crystal; system; method; remark; energy of the heaped or upright form less the flat-lying form [eV]
3-atom Ta cluster on the TiN(111) surface terminated with a monolayer of O substituting for the next N layer; unreacted with the surface; r²SCAN+rVV10; "this method missed its lab check; rests on an intact structure that is metastable against reacting with the surface; an idealized termination"; 0.23
Ta_4 cluster on monolayer WS₂; unreacted with the surface; HSE06+D3(BJ)//r²SCAN+rVV10; "the same calculation in r2SCAN+rVV10 missed its lab check; rests on an intact structure that is metastable against reacting with the surface; the program warned about an electronic state"; -1.78
Mn4/W(110); unreacted with the surface; r²SCAN+rVV10; "this method missed its lab check; its magnetic state differs between methods"; 1.79
cluster of 6 Ni atoms on the bare (0001) surface of α-Al₂O₃; unreacted with the surface; HSE06+D3(BJ)//r²SCAN+rVV10; "the same calculation in r2SCAN+rVV10 missed its lab check; the program warned about an electronic state; the flat form isn't level"; 0.85
W_2 on fully CH₃-terminated Si(111) (one CH₃ on each top Si atom); unreacted with the surface; r²SCAN+rVV10; this method missed its lab check; -0.05
a 2-atom Rh cluster on β-Si3N4(10-10) with 4.5 NH2 and 4.5 NH per nm²; unreacted with the surface; r²SCAN+rVV10; "this method missed its lab check; may include a change of the surface itself; an atom lies within the surface"; -0.05
cluster of 4 copper atoms on the (101) face of α-cristobalite SiO₂ bearing 4.9 NH₂ groups per square nanometer; unreacted with the surface; HSE06+D3(BJ)//r²SCAN+rVV10; "the same calculation in r2SCAN+rVV10 missed its lab check; may include a change of the surface itself; the surface is metastable, as it has a lower form; the flat form isn't level"; 0.06
cluster of 6 Ru atoms on the bare (010) surface of α-MoO₃; unreacted with the surface; HSE06+D3(BJ)//r²SCAN+rVV10; "the same calculation in r2SCAN+rVV10 missed its lab check; the program warned about an electronic state"; 0.21
Sb_4 cluster on monolayer MoS₂; unreacted with the surface; HSE06+D3(BJ)//r²SCAN+rVV10; the same calculation in r2SCAN+rVV10 missed its lab check; -1.55
Co5/Ir(111); unreacted with the surface; RPBE; the same calculation in r2SCAN+rVV10 missed its lab check; 0.64
Zn_2 cluster on monolayer WSe₂; unreacted with the surface; r²SCAN+rVV10; this method missed its lab check; 0.26
Mn_6/h-BN monolayer; unreacted with the surface; HSE06+D3(BJ)//r²SCAN+rVV10; "the same calculation in r2SCAN+rVV10 missed its lab check; the program warned about an electronic state"; -0.98
a 6-atom W cluster on bare MgO(100); unreacted with the surface; PBEsol; "the same calculation in r2SCAN+rVV10 missed its lab check; the flat form isn't level"; -2.39
Mo_4 cluster on the bare (0001) surface of θ-TaN with Ta as the outermost layer; unreacted with the surface; r²SCAN+rVV10; "this method missed its lab check; the slab's magnetism may be an artefact"; 1.89
Ir6/Ru(0001); unreacted with the surface; r²SCAN+rVV10; "this method missed its lab check; a larger cell may hold a lower, longer shape"; 1.81